Computed values

Compound	Space group	System	Theory	Remark	Result	experimental value
hydroxylated (0001) surface of hexagonal La2O3 with 10.0 OH groups per nm²	-	reaction OH* + aniline → NHPh* + H2O, 1.20 nm² cell, gas at 10 Pa	transition-state theory on HSE06-D3(BJ)//r2SCAN+rVV10	not checked against measurements; the slab has a lower form; the surface has many forms, and lower ones may exist	Arrhenius desorption energy E_des of the gaseous product, T = 250 °C 1.30 eV; log10 of the desorption rate constant of the gaseous product in s⁻¹ at 250 °C 4.3	-
polar Pca2₁ phase of HfO2 with 12.5 cat.% Er and compensating vacancies on 3.12% of O sites	-	stress-free, one quasi-random Hf28Er4O62 cell, uniform polarization reversal through the tetragonal structure	HSE06 on r2SCAN+rVV10 geometries	4f levels left out	theoretical band-gap energy (at the transition state) 5.64 eV	-
the reaction SiH3* → SiH2* + H* on Si-terminated tetragonal MoSi2(112)	-	-	RPBE//rev-vdW-DF2	not checked against measurements	Δ_rE for separately adsorbed species -0.20 eV	-
the reaction N2H4* → NH2NH* + H* on Ru(0001) precovered with 1.3 (Cp) per nm²	-	1.59 nm² cell	r2SCAN+rVV10//rev-vdW-DF2	the same calculation in rev-vdW-DF2 missed its lab check on clean surfaces' barriers; the clean surface's cell may differ in width	transition-state energy relative to that on the clean surface, both referenced to the gas phase 0.34 eV	-
monoclinic HfO2	P21/c	C on O's site, charge +1, spin 1/2, on the O site with 3 Hf at a mean 2.08 Å, about C1 symmetry, nucleus: O with 3 Hf at 2.04 to 2.10 Å, 2.76 Å from the atom with the most spin	r2SCAN on HSE06 geometries	in a test radical the isotropic part was over 25% off the all-electron value	isotropic hyperfine parameter a for ¹⁷O -12.6 MHz; oxygen-17 anisotropic hyperfine constant b, defined by A∥ = a + 2b -4.68 MHz	-
SiBCN glass (H atomic fraction 8%, model stoichiometry Si28B24N54C8H10)	-	reaction B-N + H2 → B-H + H-N of one molecule with one B-N bond, at one 1.46 Å bond picked for a low transition state, with the attacked B bonded to 1 N and 2 C, and the leaving N to 1 B and 2 Si at angles of 98° and 130° to the bond, in the product	r2SCAN+rVV10	the glass is a bond-switching model; the attacked bond doesn't fully break	net Bader charge of the boron atom under attack 1.82 e; AIM charge on the departing nitrogen atom -2.03 e; Bader charge q of the attacking H from the incoming molecule -0.64 e; QTAIM charge of the transferred H atom 0.48 e	-
surface reaction AlH(CH3)2Br(a) → AlH(CH3)Br(a) + CH3(a) over Al-terminated TiAl(110) (γ phase)	-	-	harmonic transition-state theory on r2SCAN+rVV10//rev-vdW-DF2	the same calculation in rev-vdW-DF2 missed its lab check on barriers; a bond is so stretched that an adsorbate may be little more than its pieces; the slab's lower magnetic state isn't used; further bonds break past the saddle	base-10 logarithm of the forward reaction rate constant in s⁻¹ at 200 °C 8.4; base-10 logarithm of the forward reaction rate constant in s⁻¹ at 300 °C 9.2; base-10 logarithm of the forward reaction rate constant in s⁻¹ at 400 °C 9.7	-
InGaZnO4 quenched into the amorphous state at 270 K ps⁻¹	-	Zn atom (bonded to 4 O at 1.94 to 2.02 Å), defect-free, quenched sample 3	r2SCAN with semicore states	such values missed their lab check; a learned potential made the glass	C_Q(⁶⁷Zn) -7.8 MHz	-
amorphous In-Ga-Zn-O (In:Ga:Zn = 10:1:1)	-	O atom (bonded to 2 In and 1 Ga; 2.78 Å from the defect) at an O vacancy holding two H (charge +2; as one H on metal and a hydroxyl; the missing O was bonded to 3 In and 1 Zn; nearest metals In at 1.9 Å, In at 2.3 Å, Zn at 2.6 Å, In at 2.8 Å and In at 3.4 Å)	LAK on r2SCAN geometries	such values missed their lab check; a learned potential made the glass	oxygen-17 quadrupolar coupling C_Q 3.74 MHz	-
short-circuited Ir(110)/Hf0.5Zr0.5O2(001)/Ir(110) capacitor with a polar Pca2_1 film	-	8 cation planes thick, ordered alloy, fcc Ir strained to fit the film, abrupt single-domain model, polarization counted from cubic fluorite, polarized from bottom to top, with one O moved from the film's outermost layer into the electrode at the top interface, one per 79 Å², neutral cell, planes counted from the interface that the polarization points away from	r2SCAN+rVV10	not checked against measurements; an electrode reconstructed; the defect is spread over several sites	DOS(E_F) of cation plane 1 0.044 per eV per cation; DOS(E_F) of cation plane 2 0.0037 per eV per cation; DOS(E_F) of cation plane 3 0.00018 per eV per cation; DOS(E_F) of cation plane 4 1.3e-05 per eV per cation; DOS(E_F) of cation plane 5 2.7e-05 per eV per cation; DOS(E_F) of cation plane 6 0.00035 per eV per cation	-
bare Si(100) p(2×2) surface with tilted dimers	-	N atom (bonded to 2 C and Si) of intact adsorbed SiH3(NiPr2), coverage 0.85 per nm²	r2SCAN+rVV10	at best metastable, as a reacted form is lower	length of the N–C bond 1.48 Å; length of the N–Si bond 1.69 Å; height z (z = 0 at the top heavy atom of the adsorbate-free surface) 3.2 Å	-
dissociative electron capture by gaseous RuO2(OH) to give RuO(OH) + O⁻	-	-	PBE0-D3(BJ)//ωB97X-D3(BJ)	not checked against measurements; a ground state's spin is unsure	thermochemical onset at 0 K 3.30 eV	-
amorphous SiO2 surface with an OH density of 4.1 nm⁻²	-	reaction O-H* + BuCHCH2 → O-(BuCHCH2·H)* (BuCHCH2 = 1-hexene), 1.45 nm² cell	optB88-vdW//r2SCAN+rVV10	not checked against measurements; one patch of a glass that a learned potential made; the slab has a lower form	energy change from isolated reactants to adsorbed products, surface annealed -1.33 eV	-
dissociative electron capture by V(NH2) to form V + NH2⁻ in the gas phase	-	-	B2GP-PLYP-D3(BJ)//ωB97X-D3(BJ)	not checked against measurements; a ground state's spin is unsure	thermochemical onset at 0 K 2.59 eV	-
vapor-phase addition reaction between Ta((CH3)3CN)(N(CH3)2)3 and H2O that yields Ta((CH3)3CNH)(N(CH3)2)3(OH)	-	-	transition-state theory with Eckart tunneling on PW6B95-D3(BJ)//ωB97X-D3(BJ)	not checked against measurements; may be far slower at low pressure	log10 of the high-pressure-limit rate constant (cm³ molecule⁻¹ s⁻¹) at 100 °C -15.9; log10 of the high-pressure-limit rate constant (cm³ molecule⁻¹ s⁻¹) at 200 °C -15.4; log10 of the high-pressure-limit rate constant (cm³ molecule⁻¹ s⁻¹) at 300 °C -15.0; log10 of the high-pressure-limit rate constant (cm³ molecule⁻¹ s⁻¹) at 400 °C -14.7	-
O vacancy with added H near the interface of amorphous HfO2 on monolayer WSe2	-	2.0 Å into the amorphous HfO2 from interface 1	HISS	one site in one model; shallow levels aren't counted; the passivant doesn't stay bonded at the defect; a nearby site is lower; a lower state of another sort isn't counted; includes a wider rearrangement of the stack	equilibrium charge state at E_F = E_VBM of monolayer WSe2 3 e; net charge of the most stable defect state when the Fermi level is aligned with the CBM of the WSe2 monolayer 1 e	-
alpha-GaN	-	Ge_{Ga} defect	r2SCAN with HSE06 band edges + a hydrogenic model with r2SCAN's band mass	the host's gap may be too narrow; this method missed its lab check	(+/0) donor level above the valence band 3.19 eV; (+/0) donor level below the conduction band 0.03 eV	GaN (P63mc): defect level below the conduction band = 30 meV (for Ge, donor, Ga site, optical studies)
CCCHCC adsorbed on Al/Co-terminated CoAl(110)	-	-	rev-vdW-DF2	-	q_Bader(ads) -2.12 e; work function shift on adsorption at 1 adsorbate per 0.91 nm² -0.31 eV; ω_max of the adsorbate (harmonic) 3030 cm^-1	-
polar orthorhombic (Pca21) HfO2 with Ti on 12.5% of the cation sites	-	(001) film at 0% biaxial strain, one quasi-random Hf28Ti4O64 cell, single domain, axis 1 the long one and 3 along the polarization as counted from fluorite	PBEsol	not checked against measurements	piezoelectric coefficient e33 -1.81 C/m²; piezoelectric coefficient e31 -2.95 C/m²; piezoelectric coefficient e32 -2.05 C/m²; piezoelectric coefficient e15 -0.52 C/m²; piezoelectric coefficient e24 0.73 C/m²	-
dissociative electron capture by gaseous AuCl(NH3) to give Au(NH3) + Cl⁻	-	-	ωB97M-V//ωB97X-D3(BJ)	not checked against measurements	thermochemical onset at 0 K 0.82 eV	-
zincblende Si0.5Ge0.5	F-43m	Hg_{Si} defect, an ordered alloy, net spin 3 μB at charge +1 and 2 μB at charge 0	HISS	the spin is unsure	configuration-coordinate difference ΔQ between the q = +1 and q = 0 equilibrium geometries 2.14 amu^½ Å; peak atomic displacement for the +1/0 charge-state pair 0.09 Å	-
ordered Hf0.5Zr0.5O2	Pc	nearest-neighbor V_{Hf}–V_{O} pair, polar orthorhombic phase, Hf and Zr in alternate (001) planes, charge -2, on the O site with 2 Hf at 2.04 to 2.13 Å and 1 Zr at 2.17 Å	r²SCAN	-	Bader charge on a single Zr atom at 3.4 Å from the defect centre 2.65 e; Bader charge on a single Zr atom at 3.5 Å from the defect centre 2.63 e; Bader charge on a single O atom at 3.8 Å from the defect centre -1.36 e; Bader charge on a single Zr atom at 4.0 Å from the defect centre 2.65 e	-
B at the Σ9 (221)[1-10] symmetric tilt grain boundary in bcc Mo	-	one solute atom per 0.89 nm²	r²SCAN	only its sign was checked against measurements	Δ(2γ_int) per solute atom in the Rice-Wang model, solute at its most stable site on either fracture surface (negative = embrittling) 0.67 eV; segregation-induced change in ideal work of fracture per unit area, solute at its most stable site on either fracture surface 0.12 J m-2	-
formation of atomic Cu and SiH3Cl from CuCl and SiH3 by gas-phase abstraction	-	-	ωB97M-V//ωB97X-D3(BJ)	-	Eckart κ(T) for the highest transition state at T = 100 °C 1; Eckart κ(T) for the highest transition state at T = 200 °C 1; Eckart κ(T) for the highest transition state at T = 300 °C 1; Eckart κ(T) for the highest transition state at T = 400 °C 1	-
antipolar orthorhombic (Pbca) ZrO2 with Gd on 6.25% of the cation sites and compensating vacancies on 1.56% of the O sites	-	clamped to the polar phase's (111) plane at +3% biaxial strain, in its own lowest orientation, one quasi-random Zr30Gd2O63 cell	r2SCAN+rVV10	not checked against measurements	shortest axis of the pseudocubic unit cell 5.152 Å; intermediate-length cell edge in the pseudocubic setting 5.154 Å; longest pseudocubic axis 5.327 Å	-
interstitial Ru in amorphous La2O3	-	charge +2, mean over cells' lowest sites	r²SCAN	a learned potential made the glass	Bader charge on the Ru atom 0.95 e; N↑ − N↓ 2 Bohr magnetons	-
cyclo[CCH2CCHCHCHCHCH] adsorbed on Si-terminated PtSi(011) (axes b < a < c)	-	-	r2SCAN+rVV10//rev-vdW-DF2	the same calculation in rev-vdW-DF2 missed its lab check	energy of formation from CH4(g) and H2(g) 9.93 eV	-
clean Ru(0001) vs. amorphous HfO2 with 6.7 OH/nm²	-	initial uptake of (cyclopentadienyl)tris(dimethylamido)hafnium after the inhibitor trimethylamine (100 Pa; a layer with a one-molecule gap in each cell wherever it stays), precursor at 10 Pa	transition-state theory on optB88-vdW//r2SCAN+rVV10 (no better than guessing on published processes)	r2SCAN+rVV10 missed its lab check on sticking probabilities; first steps on ideal surfaces, not a film's selectivity; one patch of a glass that a learned potential made; this approach missed its lab check on selectivity; uptake on Ru(0001) may be too high	base-10 logarithm of the uptake rate on Ru(0001) relative to HfO2 at 150 °C -3.2; base-10 logarithm of the uptake rate on Ru(0001) relative to HfO2 at 250 °C -4.7; base-10 logarithm of the uptake rate on Ru(0001) relative to HfO2 at 350 °C -5.6	-
beta-Si3N4	-	nearest-neighbor V_{N}–H_{i} pair, charge -2, Cs symmetry, local vibrational mode: the only one, mainly a stretch of Si-H	PBEsol at r2SCAN's lattice	-	harmonic vibrational frequency 1775 cm^-1	-
gas-phase ion-pair formation e⁻ + RhCp(CO)(NCMe) → RhCp(NCMe)⁻ + CO⁺ + e⁻	-	NCMe: acetonitrile	B2GP-PLYP-D3(BJ)//ωB97X-D3(BJ)	not checked against measurements	thermochemical onset at 0 K 16.35 eV	-
O vacancy near the Al2O3/4H-SiC(0001) interface	-	0.5 Å into the amorphous Al2O3 from interface 2, the C face, (000-1), of 4H-SiC against Al2O3, at a site bonded to 1 Al + 1 C	HSE06	one site in one model; one charge is only metastable; a lower structure may be missing; this method missed its lab check	defect level (+2/+1) above E_V of 4H-SiC -0.34 eV; thermodynamic charge-transition level ε(+2/+1) below the conduction-band minimum of 4H-SiC 3.48 eV; +2/+1 CTL referenced to the VBM of amorphous Al2O3 2.06 eV; trap depth below the conduction band of amorphous Al2O3, +2/+1 transition 3.38 eV	-
R3m-phase InGaZnO4 doped on the Zn site at Sc/(Sc + Zn) = 25 at.% (3.1×10²¹ Sc atoms/cm³)	-	crystal with Ga and Zn in separate layers, periodic array of neutral dopants, at the undoped r2SCAN lattice, no spin-orbit coupling	HSE06 on r2SCAN geometries	not checked against measurements	impurity potential seen by electrons 2.69 eV from E_C at a crystal momentum transfer of 1.12 Å⁻¹ (rms matrix element × V_cell) 15 eV Å³	-